{"compound": "bare Cu(110) slab", "system": "surface Cu atom (bonded to 7 Cu, and to C and Co of the adsorbate; 0.1 Å above the adsorbate-free surface's top heavy atom; one of 3 alike) beside the adsorbed product of the step CoCp(CO)2 → Co(C5H5)(CO)* + CO*, surface coverage 0.93 nm⁻²", "method": "r2SCAN ΔSCF on r2SCAN+rVV10 geometries", "remark": "its lab check passed, but had no case like this; the product may have lower forms", "Cu 2p3/2 binding energy (referenced to the Fermi level, calibrated to one measured line) [eV]": 932.67, "binding energy offset of the copper 2p3/2 photoemission peak from the substrate's own peak [eV]": -0.14, "initial-state part of BE(Cu 2p3/2) − BE(substrate Cu 2p3/2) [eV]": -0.34, "core-hole screening contribution to the Cu 2p3/2 BE shift relative to the substrate signal [eV]": 0.20}